DFT results

HSE12s run on Pt₂Pd₅(001) surface in C2/m, 6.1 Å film finished: computed electronic band gap = 0.00 eV
DFT-HSE06 run on LaAuAs in P3m1, (11-20) surface, 8.8 Å film finished: work function Φ = 4.16 eV
DFT-PBEsol run on NaLi₃NpO₅ in Cm finished: vL (polycrystal) = 4.526 km/s, shear sound speed (polycrystalline) = 2.607 km/s, Debye temperature from elastic wave velocities = 392.0 K
DFT (LDA) run on Ba₃Fe₂SnO₉ in P4/mmm finished: near-Fermi-level density of states (DOS, window half-width ≈ 0.4 eV) = 0.226 states/eV per atom, spin polarisation of the electronic states near the Fermi level = -18.20 %, highest spin magnetic moment among all atomic sites = 3.003 μB
DFT-PBEsol run on Ba₄AsBr₅(100) surface in Immm, 7.3 Å film finished: surface energy γ = 0.48 J/m2
DFT-HSE06 run on FeSi-type PtAl, iridium replacing aluminum, 1 in 32 finished: near-Fermi-level density of states (DOS, window half-width ≈ 0.4 eV) = 0.207 states/eV per atom
vdW-DF2 run on Zr₂NbTe₆ in C2/m finished: volume per atom = 34.5 Å^3/atom
r²SCAN+D3(BJ) run on Ga2SeS in R3m, sheet, 2 layers (remark: doubtful) finished: IP = 6.11 eV
PET-OMat-S (machine-learned potential) run on Sr₂Pt₃Zn₆ in P6̄2m finished: Hill-averaged shear modulus GH = 22.30 GPa, polycrystalline Young's modulus (Hill) = 59.46 GPa, second-order elastic constant C11 = 101.8 GPa, second-order elastic constant C12 = 52.99 GPa, second-order elastic constant C13 = 38.47 GPa, second-order elastic constant C33 = 79.73 GPa
DFT-r2SCAN run on Au₂In(101) surface in I4/mcm, 11.4 Å film finished: avg. NN distance rNN = 2.790 angstrom, separation of the film's two opposite outermost atomic planes = 9.651 angstrom, smallest interatomic separation = 2.752 angstrom
DFT-PBEsol run on Mg₅Sc₃ in Cmmm, niobium replacing scandium (14-fold site), 1 in 12 finished: ΔE_sub = 1.31 eV
DFT-HSE06 run on IrBiTe(001) surface in P2₁3, 13.0 Å film finished: computed lowest direct bandgap = 0.711 eV
optB88-vdW run on Cd2HgTe3 in Pmn21 finished: computed electronic band gap = 0.15 eV
TM run on ordered Sn₀.₁₈₇₅Ge₀.₆₈₇₅Si₀.₁₂₅ in P3m1 finished: computed E_LUMO − E_HOMO = 0.000 eV
DFT-r2SCAN run on WAlO4 in Cmmm, (100) surface, 6.3 Å film finished: near-Fermi-level density of states (DOS, window half-width ≈ 0.2 eV) = 0.133 states/eV per atom
r²SCAN+SOC run on Ti₄NbMo₃C₄ in R3m, neutral vacancy on the carbon sublattice (next to 2 Mo, 1 Nb and 3 Ti), 24-atom cell finished: near-Fermi-level density of states (DOS, window half-width ≈ 0.4 eV) = 0.714 states/eV per atom
rev-vdW-DF2 run on ordered In₀.₅Ga₀.₅Se in P3m1 (remark: doubtful: the gap is so narrow that the bands may be inverted) finished: orientationally averaged effective hole mass (harmonic average) = 0.080 m₀
DFT-r2SCAN run on YScCSe in R3m finished: me* = 0.32 m₀
DFT-HSE06 run on Ba₅SnGe₂ in Fmmm, calcium replacing barium (14-fold site), 1 in 20 finished: near-Fermi-level density of states (DOS, window half-width ≈ 0.4 eV) = 0.260 states/eV per atom
vdW-DF-C09 run on La₄IrSe₂S in P2/m finished: near-Fermi-level density of states (DOS, window half-width ≈ 0.4 eV) = 0.677 states/eV per atom
vdW-DF-cx run on In₂Se₅ in P1, bismuth replacing selenium (site 4 of 5), 1 in 20 (remark: doubtful: it includes the strain energy of another functional's geometry) finished: ΔE_sub = 0.63 eV
DFT-HSE06 run on stannite-type Cu₂CdGeTe₄, gold replacing copper, 6.25% Au finished: computed widest DOS gap near the Fermi level EF = 0.684 eV, computed E_LUMO − E_HOMO = 0.684 eV
DFT-HSE06 run on CaPdNi₃B in P6/mmm finished: near-Fermi-level density of states (DOS, window half-width ≈ 0.4 eV) = 0.290 states/eV per atom
DFT-HSE06 run on ZnInF6 in R-3, (11-20) surface, 13.2 Å film (remark: doubtful: it includes the strain energy of another functional's geometry) finished: surface energy γ = 0.37 J/m2